First-principles data

Task: estimate the r2SCAN meta-GGA result for Sc10Ge3Te3 (P-62m, #189).
Answer: highest magnetic moment on any atom 0.38 μ_B, net magnetization 0.11 T, Fermi-level spin polarization magnitude 11 % and energy gain of the FM state over the most stable alternative spin configuration 7 meV per magnetic atom

Task: estimate the r2SCAN+rVV10 result for the In3Te2(01-15) surface (R-3m, #166).
Answer: work function φ 4.31 eV